crystal  space group  system  expt.  functional  remark  result
antimony mononitride  C2/m  -  -  rev-vdW-DF2  -  D_calc 3.611 g/cm^3; mean NN distance 1.993 angstrom; lattice parameter along the a axis 7.094 angstrom; unit-cell parameter b 4.109 angstrom; β angle of the conventional unit cell 106.5 deg; average nearest-neighbor distance at the 3-coordinate Sb site 2.881 angstrom
In2PbBr2I2  C2/m  -  -  DFT-PBEsol  -  D_calc 5.495 g/cm^3; mean NN distance 3.137 angstrom; lattice parameter along the a axis 15.51 angstrom; unit-cell parameter b 4.377 angstrom; c-axis lattice parameter 8.198 angstrom; β angle of the conventional unit cell 112.5 deg
K2NbO6Sn  Fm-3m  -  -  DFT-r2SCAN  -  D_calc 4.841 g/cm^3; mean NN distance 2.166 angstrom; lattice parameter along the a axis 8.089 angstrom
V2MnFe  Fm-3m  -  -  DFT-r2SCAN  doubtful  D_calc 6.673 g/cm^3; mean NN distance 2.581 angstrom; lattice parameter along the a axis 5.960 angstrom; average nearest-neighbor distance at the 8-coordinate Mn site 2.581 angstrom
Mn2RuSi  Pmmm  -  -  DFT-PBEsol  doubtful  D_calc 8.421 g/cm^3; mean NN distance 2.464 angstrom; lattice parameter along the a axis 2.880 angstrom; unit-cell parameter b 4.000 angstrom; c-axis lattice parameter 4.092 angstrom; average nearest-neighbor distance at the 8-coordinate Ru site 2.483 angstrom
C5TiW4  P-6m2  -  -  DFT-r2SCAN  -  D_calc 13.39 g/cm^3; mean NN distance 2.181 angstrom; lattice parameter along the a axis 2.927 angstrom; c-axis lattice parameter 14.10 angstrom; average nearest-neighbor distance at the 6-coordinate Ti site 2.229 angstrom
copper selenophosphate  P-43m  -  -  DFT-r2SCAN  -  D_calc 5.436 g/cm^3; mean NN distance 2.349 angstrom; lattice parameter along the a axis 5.476 angstrom; average nearest-neighbor distance at the 4-coordinate P site 2.326 angstrom
CsP3  I4/mcm  -  -  DFT-r2SCAN  -  D_calc 2.458 g/cm^3; mean NN distance 2.412 angstrom; lattice parameter along the a axis 8.008 angstrom; c-axis lattice parameter 9.518 angstrom; average nearest-neighbor distance at the 8-coordinate Cs site 3.802 angstrom
AlCuNiZr  P-6m2  -  -  DFT-r2SCAN  -  D_calc 6.713 g/cm^3; mean NN distance 2.523 angstrom; lattice parameter along the a axis 4.144 angstrom; c-axis lattice parameter 7.998 angstrom; shortest interatomic distance involving Ni 2.460 angstrom
Co5IrNb2  Amm2  -  -  DFT-r2SCAN  -  D_calc 11.34 g/cm^3; mean NN distance 2.492 angstrom; lattice parameter along the a axis 4.180 angstrom; unit-cell parameter b 5.235 angstrom; c-axis lattice parameter 9.000 angstrom; average nearest-neighbor distance at the 12-coordinate Nb site 2.614 angstrom
TiMo3  P4/mmm  -  -  DFT-r2SCAN  -  D_calc 8.904 g/cm^3; mean NN distance 2.721 angstrom; lattice parameter along the a axis 3.145 angstrom; c-axis lattice parameter 6.331 angstrom; average nearest-neighbor distance at the 8-coordinate Ti site 2.746 angstrom
MoN3W2  R32  -  -  DFT-r2SCAN  -  D_calc 13.79 g/cm^3; mean NN distance 2.178 angstrom; lattice parameter along the a axis 4.948 angstrom; c-axis lattice parameter 8.612 angstrom; average nearest-neighbor distance at the 6-coordinate W site 2.182 angstrom
Sb4Se4Br3Cl  P3m1  -  -  HSE06+D3  -  D_calc 4.987 g/cm^3; mean NN distance 2.820 angstrom; lattice parameter along the a axis 8.011 angstrom; c-axis lattice parameter 6.459 angstrom; average nearest-neighbor distance around Cl (CN = 3) 2.855 angstrom; average nearest-neighbor distance around Br (CN = 3) 2.989 angstrom
Zn5S3Te2  C2  -  -  DFT-r2SCAN  -  D_calc 4.934 g/cm^3; mean NN distance 2.403 angstrom; lattice parameter along the a axis 12.68 angstrom; unit-cell parameter b 5.674 angstrom; c-axis lattice parameter 8.970 angstrom; β angle of the conventional unit cell 134.9 deg
BaSrAsBr  R3m  -  -  DFT-r2SCAN  -  D_calc 4.351 g/cm^3; mean NN distance 3.189 angstrom; lattice parameter along the a axis 4.583 angstrom; c-axis lattice parameter 23.90 angstrom; average nearest-neighbor distance at the 6-coordinate As site 3.138 angstrom
SiZn4  I4/m  -  -  DFT-PBEsol  -  D_calc 6.688 g/cm^3; mean NN distance 2.718 angstrom; lattice parameter along the a axis 6.127 angstrom; c-axis lattice parameter 3.831 angstrom; average nearest-neighbor distance at the 12-coordinate Zn site 2.729 angstrom
Ni4Si3SnY2  Amm2  -  -  DFT-r2SCAN  -  D_calc 6.410 g/cm^3; mean NN distance 2.456 angstrom; lattice parameter along the a axis 5.823 angstrom; unit-cell parameter b 5.687 angstrom; c-axis lattice parameter 9.631 angstrom; average nearest-neighbor distance at the 6-coordinate Ni site 2.439 angstrom
C2CaN4Zn  R-3m  2/2 superlattice  -  DFT-r2SCAN  -  D_calc 3.087 g/cm^3; mean NN distance 1.502 angstrom; lattice parameter along the a axis 3.451 angstrom; c-axis lattice parameter 58.06 angstrom; average nearest-neighbor distance around Ca (CN = 6) 2.395 angstrom; average nearest-neighbor distance around Zn (CN = 6) 2.252 angstrom
AsGa3NP  Imm2  -  -  DFT-r2SCAN  -  D_calc 5.157 g/cm^3; mean NN distance 2.214 angstrom; lattice parameter along the a axis 3.702 angstrom; unit-cell parameter b 3.704 angstrom; c-axis lattice parameter 15.46 angstrom; Ga-site bond distance averaged over the first neighbor shell 2.219 angstrom
Au3RbTe2  P-3m1  -  -  DFT-r2SCAN  -  D_calc 7.560 g/cm^3; mean NN distance 2.819 angstrom; lattice parameter along the a axis 6.351 angstrom; c-axis lattice parameter 5.858 angstrom; average nearest-neighbor distance at the 6-coordinate Au site 2.990 angstrom
CdS4Zn3  P-4m2  -  -  DFT-HSE06  -  D_calc 4.268 g/cm^3; mean NN distance 2.379 angstrom; lattice parameter along the a axis 3.903 angstrom; c-axis lattice parameter 11.15 angstrom; average nearest-neighbor distance at the 4-coordinate S site 2.400 angstrom
Au2Cu2SbSn  R3m  -  -  DFT-r2SCAN  -  D_calc 10.51 g/cm^3; mean NN distance 2.683 angstrom; lattice parameter along the a axis 4.088 angstrom; c-axis lattice parameter 24.94 angstrom; average nearest-neighbor distance at the 10-coordinate Cu site 2.946 angstrom
Ge7Pb2Si3  P3m1  -  -  DFT-r2SCAN  -  D_calc 5.638 g/cm^3; mean NN distance 2.466 angstrom; lattice parameter along the a axis 4.087 angstrom; c-axis lattice parameter 20.51 angstrom; average nearest-neighbor distance at the 4-coordinate Pb site 2.644 angstrom
BeAg2Br4  I-42m  -  -  DFT-r2SCAN  -  D_calc 4.376 g/cm^3; mean NN distance 2.340 angstrom; lattice parameter along the a axis 6.204 angstrom; c-axis lattice parameter 10.73 angstrom; average Br nearest-neighbor distance 2.197 angstrom
Fe2Sb2O7  C2/m  -  -  DFT-PBEsol  not the ground state  D_calc 5.125 g/cm^3; mean NN distance 1.950 angstrom; unit-cell parameter b 8.656 angstrom; c-axis lattice parameter 5.430 angstrom; average nearest-neighbor distance at the 4-coordinate Sb site 1.954 angstrom
HfCo2In  Fm-3m  -  -  DFT-r2SCAN  -  D_calc 11.39 g/cm^3; mean NN distance 2.690 angstrom; lattice parameter along the a axis 6.212 angstrom; average nearest-neighbor distance at the 8-coordinate Hf site 2.690 angstrom
cubic CaSiO3 perovskite  Pm-3m  +4.5% biaxial strain in the (110) plane  unstrained CaSiO3 (cubic perovskite, Pm-3m): density 4.2 g/cm³ (298 K)  DFT-r2SCAN  -  D_calc 3.947 g/cm^3; mean NN distance 1.956 angstrom; shortest center-to-vertex distance in the O coordination polyhedron 1.811 angstrom; first-shell O bond distance (max.) 1.866 angstrom; strain perpendicular to the (110) plane -1.716 %
CuPtRh2  I-4m2  -  -  DFT-r2SCAN  -  D_calc 14.15 g/cm^3; mean NN distance 2.677 angstrom; lattice parameter along the a axis 3.802 angstrom; c-axis lattice parameter 7.539 angstrom; average nearest-neighbor distance at the 12-coordinate Cu site 2.681 angstrom
Br3IO2W2  P1  -  -  r2SCAN+rVV10  -  D_calc 7.100 g/cm^3; mean NN distance 2.266 angstrom; lattice parameter along the a axis 3.795 angstrom; unit-cell parameter b 6.890 angstrom; c-axis lattice parameter 7.316 angstrom; average nearest-neighbor distance at the 2-coordinate W site 1.899 angstrom
TlSrFCl2  P21/m  -  -  r2SCAN+rVV10  -  D_calc 4.660 g/cm^3; mean NN distance 2.611 angstrom; lattice parameter along the a axis 7.273 angstrom; unit-cell parameter b 4.414 angstrom; c-axis lattice parameter 8.544 angstrom; β angle of the conventional unit cell 97.20 deg
AgGeSn  F-43m  -  -  DFT-r2SCAN  -  D_calc 7.247 g/cm^3; mean NN distance 2.813 angstrom; lattice parameter along the a axis 6.497 angstrom; average nearest-neighbor distance at the 8-coordinate Ag site 2.813 angstrom
Br3IPd2Se2  Pm  -  -  r2SCAN+rVV10  -  D_calc 6.054 g/cm^3; mean NN distance 2.591 angstrom; lattice parameter along the a axis 6.621 angstrom; unit-cell parameter b 3.704 angstrom; c-axis lattice parameter 8.867 angstrom; β angle of the conventional unit cell 111.5 deg